DFT results

[rev-vdW-DF2 on r2SCAN+rVV10 geometries] hydrogenated amorphous silicon carbonitride (a-SiCN:H, 39 at.% H, Si36N22C28H54 cell), reaction Si-CH3 + CH3OH → Si-OCH3 + CH4 of one molecule with one Si-CH3 bond, mean over 3 typical bonds (remark: barely checked against measurements; the glass is a bond-switching model; probably about 0.2 eV too low, to judge by coupled cluster on molecules): ΔE‡ (relative to the separated gas molecule and glass) = 1.73 eV, reaction barrier measured from the molecule's most stable state beside the bond = 2.31 eV
[optB88-vdW//r2SCAN+rVV10] bare Ru(0001) surface, reaction Ru(EtCp)2 → C14H17Ru* + H* (by C-H scission; Ru(EtCp)2 = bis(ethylcyclopentadienyl)ruthenium) at a full inhibitor layer of pivalic acid (bound by tBuCOOH → C5H9O2* + ½ H2; 3.8 per nm²), 1.57 nm² cell (remark: not checked against measurements; an unconfirmed saddle; the inhibitors move aside, over an unknown barrier): transition-state energy relative to the separated reactants = 0.55 eV, activation barrier from the adsorbed state = 1.41 eV, E_TS(inhibited) − E_TS(uninhibited), each at its best site = 2.23 eV